According to LAK on r2SCAN geometries, the nearest metal to an H on metal at an O vacancy holding one H (charge -1; with two electrons trapped on metals) in amorphous ternary oxide containing indium and zinc in a mole ratio of 1 to 3 (remark: such values missed their lab check; a learned potential made the glass; most sites may ionize in a larger cell; some sites include a lasting rearrangement of the glass; most sites are probably less stable than at charge +1) has an absolute ⁶⁷Zn C_Q (mean of 8 sites where that metal is Zn) of 22.7 MHz, a ⁶⁷Zn C_Q magnitude (min of 8 Zn sites) of 14.4 MHz, a max abs(C_Q) of ⁶⁷Zn over 8 sites where the atom is Zn of 34.7 MHz and a standard deviation (1σ) of the magnitude of the ⁶⁷Zn quadrupolar coupling constant C_Q over 8 Zn sites of 6.9 MHz. According to HSE06 on r2SCAN geometries, an O atom (bonded to 2 Ga and 1 Zn; 2.75 Å from the defect) at interstitial H (charge +1; as a hydroxyl; nearest metals Ga at 2.3 Å, Ga at 2.7 Å, Zn at 2.7 Å, In at 2.8 Å and Zn at 3.0 Å) in a-InGaZnO4 obtained at a quenching rate of 270 K ps⁻¹ (remark: such values missed their lab check; a learned potential made the glass) has a ¹⁷O QCC (C_Q) of 3.84 MHz. According to PBEsol + Landauer transport, Al at the Σ5 (310)[001] symmetric tilt grain boundary in bcc Mo (substituting for Mo, 6.37 solute atoms per nm²) (remark: the same calculation in r2SCAN missed its lab check on pure metals' clean boundaries; the solute changed the boundary's structure; may not be converged) has a Δγ_GB (specific resistance change from the clean GB) of 0.887 fΩ m², a RA product of 1.53 fΩ m², an average probability of electron reflection of 65.9 % and an areal Landauer conductance of 0.4319 ×10¹⁵ S/m². According to DFT (PBEsol), ZrO2 with the monoclinic P21/c structure, Be acceptors on 6.25% of the cation sublattice, O-site vacancies (3.12%) providing charge compensation (cell and ions relaxed to zero stress, single Zr30Be2O62 SQS cell) (remark: not checked against measurements) has a relative energy with respect to the ferroelectric Pca2_1 phase of -58.6 meV per formula unit. At the r2SCAN on HSE06 geometries level, a vacancy on the oxygen sublattice in β-gallium oxide (charge +1, spin 1/2, on the O site with 3 Ga at a mean 1.91 Å, about Cs symmetry, nucleus: Ga with 5 O at 1.90 to 2.03 Å, 3.49 Å from the atom with the most spin, mean of 2 alike) (remark: this charge is never the stable one; the isotropic part lacks core polarization; in a test radical the isotropic part was over 25% off the all-electron value) shows a Fermi contact term for ⁶⁹Ga of 103 MHz and an axial hyperfine coupling constant b of ⁶⁹Ga (with A∥ = a + 2b) of 7.08 MHz. At the B2GP-PLYP-D3(BJ)//ωB97X-D3(BJ) level, the TiCl2(OCH2CF3) + Cl⁺ + 2e⁻ channel in the electron ionization of gas-phase TiCl3(OCH2CF3) (remark: not checked against measurements) shows a 0 K thermochemical limit for the reaction of 16.97 eV. At the scalar-relativistic MP2 level, an isolated pair of neutral Ne and Tl atoms (lowest electronic state found, relative to the separate atoms) (remark: not checked against measurements; lacks spin-orbit coupling, which matters here) shows an interaction energy at a separation of 0.9 Å of 163.6 eV, an interaction energy at a separation of 1 Å of 106.2 eV, an interaction energy at a separation of 1.1 Å of 69.59 eV, an interaction energy at a separation of 1.2 Å of 44.85 eV, an interaction energy at a separation of 1.3 Å of 29.04 eV and an interaction energy at a separation of 1.4 Å of 18.96 eV. According to r2SCAN+rVV10, a surface Si atom (bonded to 3 Si, and to Cl of the adsorbate; 1.6 Å below the adsorbate-free surface's top heavy atom) beside reacted BCl3 (split into BCl2HO (with OH from the slab, with no bond to the surface) and Cl (on Si)) on (2×1)-reconstructed Si(100) surface with one Si–OH and one Si–H per dimer, all Si–OH on the same side of the row (surface coverage 0.85 nm⁻²) (remark: other products may be lower) has a shortest Si–Si bond of 2.35 Å, a longest Si-Si bond distance of 2.41 Å and a substrate–adsorbate bond distance d(Si–Cl) of 2.10 Å. According to ωB97X-D3(BJ), the post-reaction complex for the gas-phase ligand metathesis Nb(CH3O)5 + SiH2Cl2 → Nb(CH3O)4Cl + SiH2ClOCH3 (S = 0) has a S − S(separated reactants) at 298 K and 1 bar of -200.6 J/(mol K), a bond length d_O–Si of the additional bond between the two reacting species of 1.92 Å, a Mayer bond order (MBO) of the additional O–Si bond linking the reactants of 0.50 and a sum of Hirshfeld atomic charges Σq over the fragment from reactant 1 of 0.36 e. According to PBE0-D3(BJ)//ωB97X-D3(BJ), the gas-phase dissociation AlMe2I → AlMeI + CH3 (remark: not checked against measurements) has a bond strength (BDE, 0 K) of 3.33 eV. According to scalar-relativistic MP2, an isolated pair of neutral V and As atoms (lowest electronic state found, head-on collision, by centre-of-mass energy) (remark: not checked against measurements) has a r_min at 1000 eV of 0.537 Å and a r_min at 3000 eV of 0.3777 Å. According to HISS, interstitial oxygen near the interface between amorphous Al2O3 and bixbyite In2O3(001) (charge-dependent bonding (+2: 2 Al + 1 In, -2: 4 Al), 1.9 Å within a-Al2O3 from interface 2) (remark: one site in one model; a metastable level in HSE06; the glass itself may hold the carrier; the defect moves or rebonds away from this site; its depth differs with its charge; the same calculation in HSE06 missed its lab check) has an E_V-referenced ε(0/-1) of bixbyite In2O3 of 3.04 eV and an E_V-referenced ε(-1/-2) of bixbyite In2O3 of 2.98 eV. According to ωB97X-D3(BJ), gaseous IrOCl4 (name: tetrachlorooxoiridium) has an Ir–O distance of 1.672 Å, a distance from the Ir centre to the nearest ligand Cl atom of 2.193 Å, a longest center-to-ligand Ir–Cl distance of 2.301 Å, a minimum bond angle θ(Cl–Ir–Cl) of 88 deg, a widest Cl–Ir–Cl angle of 169 deg and a minimum bond angle θ(Cl–Ir–O) of 95 deg. According to transition-state theory on optB88-vdW//r2SCAN+rVV10, the reaction [C2F3O2]* + Ru(tmm)(CO)3 → [C2F3O2]Ru(tmm)(CO)2* + CO (Ru(tmm)(CO)3 = tricarbonyl(trimethylenemethane)ruthenium) at a full inhibitor layer of CF3COOH (bound by CF3COOH + OH* → C2O2F3* + H2O; 3.4 per nm²) on amorphous SiO2 with 4.1 OH per 100 Å² of surface (at a gas pressure of 10 Pa, in a 1.45 nm² simulation cell) (remark: not checked against measurements; an unconfirmed saddle; one patch of a glass that a learned potential made; the slab has a lower form; with estimated vibrations) has a lg(r_net / s⁻¹) per site, competing pathways excluded, T = 150 °C of -14.6, a lg(r_net / s⁻¹) per site, competing pathways excluded, T = 250 °C of -12.1 and a lg(r_net / s⁻¹) per site, competing pathways excluded, T = 350 °C of -10.4. At the DFT (r2SCAN) level, the complex formed by a hydrogen interstitial and a substitutional magnesium impurity at the titanium site in anatase (titanium dioxide) (charge state -1) (remark: such values missed their lab check, which had only other elements) shows an average change in titanium 2p binding energy from its perfect-crystal value for 2 atoms 2.5 Å from the defect center (initial-state approximation) of -0.26 eV, an initial-state Ti 2p core-level binding energy shift relative to the pristine crystal for an atom 3.7 Å from the defect center of -0.28 eV, an initial-state Ti 2p core-level binding energy shift relative to the pristine crystal for an atom 4.3 Å from the defect center of -0.27 eV and an initial-state Ti 2p core-level binding energy shift relative to the pristine crystal for an atom 4.5 Å from the defect center of -0.28 eV. According to DFT (r2SCAN), InGaZnO4 (space group R3m) with 4% Al substitution on the Ga sublattice (4.9×10²⁰ cm⁻³) (crystal with Ga and Zn in separate layers, periodic array of neutral dopants, at the undoped r2SCAN lattice, site symmetry 3m) (remark: not checked against measurements) has an average Al nearest-neighbor distance of 1.866 Å, a shortest bond length around Al of 1.838 Å, a maximum nearest-neighbour distance of Al of 1.915 Å, a displacement Δr of Al relative to the host lattice site of 0.01 Å and an average distance from the original host atom to its nearest neighbors before substitution of 1.932 Å. According to DFT (PBEsol), the band of the Si-H stretch of SiH bonded to Ge and two Si (one mode per cell) at the reacting site after the step SiH4(g) → SiH3* + H* (at the two atoms of one dimer (bare Si and bare Si)) on clean Si0.75Ge0.25(001)-2×1 (2.4 nm² cell) (remark: not checked against measurements; the product may have lower forms; rough, from few k-points) has an absolute IR intensity A per cell (E ∥ surface, both directions summed) of 8.1 km/mol. According to r2SCAN+rVV10//rev-vdW-DF2, the reaction BH2* → BH* + H* on Rh(111) (remark: the same calculation in rev-vdW-DF2 missed its lab check; the slab's lower magnetic state isn't used) has a reaction barrier measured from the adsorbed reactant of 0.01 eV. According to r2SCAN+rVV10, Sc-doped wurtzite GaN with Sc on 33.3% of cation sites ((0001) film, +1% biaxial strain, Ga32Sc16N48 SQS cell, homogeneous polarization switching via the h-BN-like structure) has a half the switched polarization along c of 111.1 μC cm⁻², a mean anion shift relative to the cation sublattice of 1.116 Å and an effective charge per anion over the polarization reversal path of -3.07 e. According to HSE06 ΔSCF, a Si atom (bonded to 1 F at 1.58 Å and 3 O at 1.60 to 1.62 Å; bonded to the added F; 3.6 Å into the amorphous SiO2 from the interface) at a Si dangling bond (backed by three O) with added F (charge 0; 3.9 Å into the amorphous SiO2 from the interface) in a stack of SiO2 on Si(001) (model 3) (remark: atoms' shifts narrowly missed their lab check; one small model of the interface; the frozen core made Si's shifts 12% too large in test molecules) has a defect-induced shift in the Si 2p binding energy of the same atom of 0.90 eV. At the hybrid DFT (HSE06) level, Si on Cd's site in wurtzite CdS (P63mc) (with the pure elements as reservoirs) (remark: not checked against measurements) shows a formation energy ΔE_f with the Fermi level at the center of the bandgap of 0.38 eV, an energetically most favorable charge state, Fermi level halfway between VBM and CBM of 2 e and a defect formation energy of the +2 charge state for E_F at the valence band edge of -1.84 eV. According to HSE06 on r2SCAN+rVV10 geometries, co-substituted layered hexagonal AlN (no buckling allowed) with Be at a cation fraction of 4.17% and O at an anion fraction of 4.17% (cell and ions relaxed to zero stress, single Al46Be2N46O2 SQS cell) (remark: not checked against measurements) has a ΔE relative to wurtzite of 221.9 meV per formula unit. At the ωB97M-V/SMD//B3LYP-D4 level, the scission by HF(aq) with HCl(aq) of the Si–N bond in the Si(NHSiH3)3-NH2 cluster model of SiN_x (with 3 extra water molecules treated explicitly, 1 mol L⁻¹ preassembled etchant, via an associative pathway) (remark: this method missed its lab check; ωB97M-V's Si-N barriers are far below those from measured etch rates) shows an activation free energy at 25 °C (largest rise from the reactants or any earlier minimum) of 36.4 kJ/mol and a log10 of the Eyring rate constant per bond (s⁻¹) at 25 °C and 1 M preassociated etchant of 6.4. At the DD-RSH-CAM level, Ru on C's site in 4H-SiC (P63mc) (on the 2a site with 4 Si neighbours at a mean 1.89 Å) (remark: less sure for a partly filled d or f shell; a charge may not be stable) shows an E(0/-) - E_VBM of 3.01 eV, an E_CBM - E(0/-) of 0.32 eV, an E(-/2-) - E_VBM of 3.05 eV and an E_CBM - E(-/2-) of 0.29 eV. At the ωB97M-V//ωB97X-D3(BJ) level, the gas-phase ion-pair formation e⁻ + Sn(tBu)(NMe2)3 → Sn(tBu)(NMe2)2⁺ + NMe2⁻ + e⁻ (remark: not checked against measurements) shows a 0 K thermochemical limit for the reaction of 7.97 eV. According to RPBE//rev-vdW-DF2, CHCHCCCH2CHC* + O* -> CCHCH2CCCHC* + OH* on Ir (111) (remark: a much lower path may exist) has a reaction barrier referenced to the separately adsorbed reactants of 1.72 eV. According to HSE06-D3(BJ) on r2SCAN+rVV10 geometries, an antiparallel bilayer of PtS2 on HfS2 in AbC CbA stacking (stacking notation starts at the bottom, capitals mark anions, common in-plane lattice imposed on the layers) (remark: not checked against measurements; sensitive to the layer spacing, which this method didn't relax) has a relative energy ΔE (reference: AbC AcB stacking) of 122.92 meV per unit cell. At the LAK level, LaAlSi2 (P-3m1, no. 164) (r2SCAN-relaxed structure) shows a G/A (ballistic) across (0001) of 0.123 ×10¹⁵ S/m², a G/A (ballistic) across (10-10) of 0.365 ×10¹⁵ S/m², a G/A (ballistic) across (11-20) of 0.374 ×10¹⁵ S/m² and a G/A (ballistic) across (10-11) of 0.346 ×10¹⁵ S/m². According to rev-vdW-DF2, the dissociation of adsorbed PF into adsorbed F and P on Si-terminated hexagonal MoSi2(10-11) has a length of the breaking F-P bond in the transition state of 1.83 Å, a TS imaginary mode frequency with a frozen slab (absolute value) of 148 cm^-1, a q_Bader(ads) at the TS of -0.85 e and a ZPE correction to the forward barrier of -0.03 eV. At the PBE0-D3(BJ)//ωB97X-D3(BJ) level, gaseous Si(iBu)Cl2 (name: dichloro(isobutyl)silicon) (remark: not checked against measurements) shows an IP_vert of 8.14 eV, an adiabatic ionization energy (AIE) of 6.96 eV, a vertical EA of 1.19 eV and a vertical detachment energy (VDE) of the anion of 2.78 eV. At the transition-state theory on rev-vdW-DF2//r2SCAN+rVV10 level, the reaction Ru(dmpd)2 → C14H21Ru* + H* (by C-H scission; Ru(dmpd)2 = bis(2,4-dimethylpentadienyl)ruthenium) on bare ruthenium(0001) (at a gas pressure of 10 Pa, in a 1.01 nm² simulation cell) (remark: this method missed its lab check on sticking probabilities; crowded by its periodic images; the adsorbed molecule has a nearly broken bond) shows a lg(r_net / s⁻¹) per site, competing pathways excluded, T = 150 °C of 4.2, a lg(r_net / s⁻¹) per site, competing pathways excluded, T = 250 °C of 4.1, a lg(r_net / s⁻¹) per site, competing pathways excluded, T = 350 °C of 4.1 and a lg(r_net / s⁻¹) per site, competing pathways excluded, T = 450 °C of 4.1. According to r2SCAN+rVV10, SiPh(OMe)3 adsorbed on bare TiN(100) (coverage 0.56 per nm², intact) has an adsorbate net charge from Bader analysis of -1.11 e and a ΔΦ_ads of -0.23 eV.